Calculated properties

## BaSe2S (P21)
DFT-HSE06 results
calculated band gap: 2.08 eV

## La5As4Br (I4/m), (001) surface
r2SCAN+rVV10 results
γ<sub>surf</sub>: 0.74 J m⁻²

## orthorhombic NaLiMgCl<sub>4</sub> (Imma, No. 74)
DFT-HSE06 results
enthalpy of formation: -1.95 eV/atom

## rhombohedral ordered Bi<sub>2</sub>Te<sub>1.5</sub>Se<sub>1.5</sub> (R3m, No. 160), temperature: 600, bands: hse06, doping: 20
r2SCAN's bands fitted to HSE06's (with spin-orbit coupling) results
signed HSE06+SOC energy gap of the underlying bands (negative = overlap): 0.11 eV

## CuPt-ordered GaAs<sub>0.5</sub>P<sub>0.5</sub>
strained cells' stresses (r2SCAN) results
longitudinal elastic modulus (AMSET input): 150 GPa

## Rb2Zn3S4 (Ibam), (123) surface
DFT-r2SCAN results
γ<sub>surf</sub>: 0.35 J m⁻²

## monoclinic Cd<sub>4</sub>GeS<sub>6</sub> (Cc, No. 9)
Boltzmann equation in r2SCAN results
off-diagonal share of the lattice thermal conductivity at 300 K from r2SCAN Boltzmann transport: 11.17 %
ratio of largest to smallest principal lattice thermal conductivity at 300 K from the phonon Boltzmann equation at the r²SCAN level: 1.34
smallest principal value of the lattice thermal conductivity tensor at 300 K from the Boltzmann transport equation with r²SCAN: 1.05 W/(m·K)
r2SCAN BTE mode-averaged phonon linewidth normalized by frequency at 300 K: 2.54 %
orientation-averaged phonon thermal conductivity at 300 K from r²SCAN Boltzmann transport calculations: 1.25 W/(m·K)

## orthorhombic Pt<sub>3</sub>SnBi<sub>2</sub> (Cmcm, No. 63)
DFT-r2SCAN results
calculated band gap: 0.00 eV